DFT results

With DFT (r2SCAN), we obtain for Al₄In₂P₅As [P3m1] an E_form of -0.59 eV per atom. Calculations on Al₂Ni [Fm3̄m] with DFT (PBEsol) yield an E_form of -0.44 eV per atom. With SOGGA11, we obtain for Ge₃S₄Se₂ [P3m1] (remark: doubtful: it includes the strain energy of another functional's geometry) an E_form of -0.08 eV per atom. With TM, we obtain for Zr₂N [I4₁/amd] an E_form of -1.34 eV per atom. With hybrid DFT (HSE06), we obtain for L10 PdPt (remark: doubtful: it includes the strain energy of another functional's geometry) an E_form of -0.04 eV per atom. Calculations on GaTiN₂ [R3m] with hybrid DFT (HSE06) yield an E_form of -0.97 eV per atom. With DFT (PBEsol), we obtain for In3AlO6 [R3] an E_form of -1.95 eV per atom. With WC, we obtain for Ga₃NPSb [P3m1] (remark: doubtful: it includes the strain energy of another functional's geometry) an E_form of -0.01 eV per atom. With MACE-MPA-0 (machine-learned potential), we obtain for SrGeN₂O₈ [C2/m] an E_form of -0.93 eV per atom. With MACE-MPA-0 (machine-learned potential), we obtain for Al₅Ni [C2/m] an E_form of -0.12 eV per atom. With LAK, we obtain for CrTi₂ [Cmcm] (remark: doubtful: it includes the strain energy of another functional's geometry) an E_form of 0.30 eV per atom. With vdW-DF2, we obtain for Sc₄SnSe₇ [P3̄m1] an E_form of -1.47 eV per atom. With DFT (r2SCAN), we obtain for YInSc₃N₅ [R3m] an E_form of -1.65 eV per atom. Calculations on NiCuCaP₂ [I4̄m2] with BLYP yield an E_form of -0.67 eV per atom. With DFT (r2SCAN), we obtain for KCsH₂ [R3m] an E_form of -0.25 eV per atom. With RPA@r²SCAN, we obtain for Al₄NiGe [P4/mmm] an E_form of -0.25 eV per atom. With DFT (r2SCAN), we obtain for In₃MgSr₂ [Cm] an E_form of -0.52 eV per atom. Calculations on Zn₂Pb₃S₅ [R3̄m] with rev-vdW-DF2 (remark: doubtful: it includes the strain energy of another functional's geometry) yield an E_form of -0.61 eV per atom. Calculations on Ru₂HfZr [Fm3̄m] with hybrid DFT (HSE06) yield an E_form of -0.95 eV per atom. Calculations on Ti6SiSn2 [P-62m] with DFT (r2SCAN) yield an E_form of -0.52 eV per atom. With BEEF-vdW, we obtain for HfCu₂P₂ [P3̄m1] an E_form of -0.59 eV per atom. Calculations on InCuY₂ [Fm3̄m] with hybrid DFT (HSE06) (remark: doubtful: it includes the strain energy of another functional's geometry) yield an E_form of -0.44 eV per atom. With PET-OMat-S (machine-learned potential), we obtain for BaPtZn [P63/mmc] an E_form of -0.65 eV per atom. With mBEEF, we obtain for Zn₄MgSe₅ [R3̄m] (remark: doubtful: it includes the strain energy of another functional's geometry) an E_form of -0.54 eV per atom.